First-principles data

Task: estimate the r2SCAN result for Al2 C2 Ta1 Ti3 (P3m1).
Answer: computed band gap E_g 0.0 eV

Q: What does Meep, on r2SCAN+rVV10 give for kesterite-type Cu2ZnGeTe4 (gap: HSE06)?
A: The reticle-induced offset in best focus between two pitches is 7.7 nm and the contrast of the reticle's dense line/space pattern is 93.8 %.

Q: What does r2SCAN give for Nd1 Si4 Sr1 (I-4m2)?
A: The shear elastic modulus is 47 GPa and the elastic modulus is 115 GPa.

Q: What does r2SCAN+U give for CuFeO3 (Cmmm)?
A: The maximum local magnetic moment is 3.81 μ_B, the μ_0M is 0.00 T, the absolute spin polarisation at the Fermi level is 0.00 % and the FM stabilisation energy against the most favourable competing order is -49 meV per magnetic atom.

Q: What does Boltzmann equation in r2SCAN+rVV10 give for MgGeAs2 (I-42d)?
A: The off-diagonal share of the lattice thermal conductivity at 300 K from r2SCAN Boltzmann transport is 1.00 %, the lattice thermal conductivity anisotropy κ_max/κ_min at 300 K (dispersion-corrected r2SCAN) is 1.12, the lowest directional κ_L at 300 K (r2SCAN+vdW) is 14.29 W/m·K, the mean phonon Γ/ω (r2SCAN+vdW, 300 K) is 0.6 % and the directionally averaged lattice thermal conductivity κ_L at 300 K from the r2SCAN phonon BTE is 14.85 W/m·K.

Task: estimate the strained cells' stresses (r2SCAN+rVV10) result for Ag1 Ga1 Se1 Te1 (I2_12_12_1).
Answer: AMSET input longitudinal modulus 73 GPa

Task: estimate the HSE06 result for Ca2 Ga4 O18 Si5 (Cccm).
Answer: computed smallest valence-to-conduction band separation at the same k-point 6.05 eV

Task: estimate the r2SCAN, with independent particles result for TiW5 (Cmmm).
Answer: k_film(193 nm) 3.44, index of refraction of the film at 193 nm 1.41 and thickness for OD 3 at 193 nm 31 nm

Q: What does r2SCAN's bands fitted to HSE06's (with spin-orbit coupling) give for Cu2 S2 Se2 Si1 Zn1 (Pc) (temperature: 600, bands: hse06, carriers: electrons, doping: 19)?
A: The electronic band gap used (HSE06 hybrid functional, spin-orbit effects included) is 2.56 eV.

Q: What does r2SCAN give for Al1 Pt1 Sc1 (P6_3/mmc)?
A: The average volume per atom is 17 Å³/atom.

Q: What does r2SCAN give for F6 Ni1 Pb1 (R-3) (remark: without scattering by spins)?
A: The phononic thermal conductivity κ_ph parallel to the crystallographic a axis at 300 K from the BTE at the r2SCAN level is 4.62 W/m·K, the κ_L along b at 300 K (r2SCAN, phonon BTE) is 4.62 W/m·K, the phonon thermal conductivity along the c axis at 300 K from r2SCAN Boltzmann transport calculations is 6.72 W/m·K, the r2SCAN-BTE orientationally averaged lattice thermal conductivity at 300 K in the isotopically pure limit is 5.32 W/m·K and the highest principal lattice thermal conductivity (LTC) at 300 K from an r2SCAN phonon BTE calculation is 6.72 W/m·K.

Q: What does r2SCAN give for the (310) N4 Ti4 W1 surface (I4/m)?
A: The specific surface energy is 1.8 J/m².